DFT results

[r2SCAN-D4//PBE0-D3(BJ)] gas-phase reaction Ge(OtBu)4 + H2S → Ge(OtBu)3(SH) + tBuOH (remark: not checked against measurements): heat of reaction at 298 K (ΔH, negative if exothermic) = 3.9 kJ mol⁻¹
[ωB97X-D3(BJ)] the product complex of the gas-phase reaction Hf(CH3O)(MeCp)2(CH3) + SiH3OH → Hf(OSiH3)(MeCp)2(CH3) + CH3OH, singlet; second reactant: a molecular model of a lone silanol, in its smallest model; surface modeled: silica: entropy relative to the separated reactants at 298 K and 1 bar = -168.7 J/(mol K), q_Hirshfeld (first reactant fragment) = 0.16 e